[scalar-relativistic r²SCAN] isolated Ne⁰–Os⁰ atom pair, screened-to-unscreened ratio of the internuclear potential, for the lowest state found (remark: not checked against measurements; lacks spin-orbit coupling, which matters here): screening function (2.6 Å apart) = 2.61e-05, screening function (2.8 Å apart) = 1.09e-05, screening function (3 Å apart) = 2.79e-06
[r²SCAN + defect scattering theory] CoSi [P213, cubic], aluminum at the cobalt position (Al_Co) (remark: not checked against measurements; only the initial slope, as a whole at.% may add far less; may not be converged with the cell's size): residual resistivity in the dilute limit = 1660 μΩ cm per at.%
[CCSD(T)//ωB97X-D3(BJ)] gas-phase dissociative electron attachment e⁻ + InH3(OMe2) → InH2(OMe2) + H⁻ (remark: not checked against measurements): thermochemical threshold energy at 0 K = 2.43 eV
[ωB97M-V/SMD//B3LYP-D4] aqueous Si-O scission with F⁻ as the etching species (SiF3-OSi(OH)3 cluster for SiO2), 3 added explicit waters, c(etchant) = 1 mol/L, along the associative path (remark: this method missed its lab check): electronic energy of the fourth transition state relative to the separated reactants (Si-O breaks) = -99.3 kJ/mol, electronic energy of the product complex relative to the separated reactants = -114.9 kJ/mol
[HSE06] t-HfO2:Sm (P42/nmc) with 12.5% Sm on the cation sublattice and 3.12% charge-compensating V_O on the O sublattice, no applied stress, one SQS realization with cell contents Hf28Sm4O62 (remark: not checked against measurements; the tetragonal cell is distorted, and is tetragonal only on average; nearer to cubic than to tetragonal; 4f levels left out): computed band gap (counting any defect levels) = 5.96 eV
[LAK + Landauer transport] Ni-decorated Σ7 (21-30)[0001] STGB of HCP Ru, substituted for Ru, areal solute concentration 3.28 atoms/nm² (remark: the same calculation in r2SCAN missed its lab check on pure metals' clean boundaries; the solute changed the boundary's structure; may not be converged): specific resistance added to the clean boundary's = -0.008 fΩ m², specific resistance = 0.571 fΩ m², mean electron reflection probability = 45.6 %, Landauer conductance per area = 0.7984 ×10¹⁵ S/m²
[r²SCAN-D4//ωB97X-D3(BJ)] gas-phase dissociation TeMe(NCO) → Te(NCO) + CH3 (remark: not checked against measurements): bond dissociation energy at 0 K = 2.05 eV
[scalar-relativistic r²SCAN] isolated Si⁰–I⁰ atom pair, pair energy minus the sum of the isolated-atom energies, lowest state found (remark: not checked against measurements): interaction energy (1.2 Å apart) = 63.19 eV, interaction energy (1.3 Å apart) = 43.39 eV, interaction energy (1.4 Å apart) = 29.08 eV, interaction energy (1.5 Å apart) = 18.75 eV, interaction energy (1.6 Å apart) = 11.40 eV, interaction energy (1.8 Å apart) = 2.698 eV